Calculated properties

We ran r2SCAN meta-GGA on K3NpO4(OH)2·2H2O in P21/c and found that its computed minimum vertical band gap in the presence of SOC is 1.49 eV. We ran r2SCAN meta-GGA on Ba2AgIn3Ge4 in P-4m2 and found that its volume per atom is 25.9 A^3/atom. We ran r2SCAN+rVV10 on C24H26N4Ni2O16 in P-1 and found that its second-order elastic constant C44 is 9.4 GPa, its second-order elastic constant C55 is 12.4 GPa, its second-order elastic constant C66 is 7.2 GPa, its second-order elastic constant C14 is -7.2 GPa, its second-order elastic constant C15 is 12.3 GPa and its second-order elastic constant C16 is -9.0 GPa. We ran r2SCAN with spin–orbit coupling on Cs4AgBr2Cl in P2/m and found that its VB spin splitting is 0.00 meV, its valence-band spin-splitting strength αv is 0.00 eV Å, its spin splitting ΔCB is 0.00 meV and its conduction-band spin-splitting constant α is 0.00 eV Å.